{"compound": "NbW3S2Se6", "space_group": "P3m1, no. 156", "system": "biaxial ε∥ = +2.4%, (0001) plane", "method": "vdW-DF", "DOS near EF (about ±0.4 eV) [states/eV per atom]": 0.226}
{"compound": "wurtzite indium monoantimonide", "space_group": "P63mc, no. 186", "method": "DFT (PBE)", "remark": "doubtful", "elastic tensor component C44 [GPa]": 15.56, "isotropic Poisson ratio (VRH)": 0.278, "HV (empirical estimate) [GPa]": 2.910, "longitudinal sound velocity vl (polycrystalline) [km s⁻¹]": 3.408, "vt (polycrystal) [km s⁻¹]": 1.889, "Debye temperature (elastic) [K]": 189.1, "experiment": "InSb (F-43m): Knoop hardness 2.2 GPa, longitudinal speed of sound 3.4 km/s, transverse speed of sound 1.91 km/s (293 K), Debye temperature 202 K; InSb (sphalerite, F-43m): Poisson's ratio 0.27"}